First-principles data

r2SCAN-D4//ωB97X-D3(BJ) gives the bimolecular gas-phase abstraction step SiCl3 + BCl3 → SiCl4 + BCl2 a reaction enthalpy at 298 K of 38.6 kJ/mol. CCSD(T)//ωB97X-D3(BJ) predicts that the gas-phase reaction MoCl5 + SiH(OSiH3)3 → MoHCl4 + SiCl(OSiH3)3 (second reactant: a molecular model of a hydride; surface modeled: silica) (remark: not checked against measurements) has a reaction enthalpy at 298 K of -48.6 kJ/mol.